Calculated properties

Bi2SnCuCo3Zr3 (#156) by r2SCAN+rVV10 → density 9.74 g/cm³, cohesive energy 4.91 eV/atom
CdTi3Sn2W3O18 (P-1) by r2SCAN → density 6.72 g/cm³, cohesive energy 6.01 eV/atom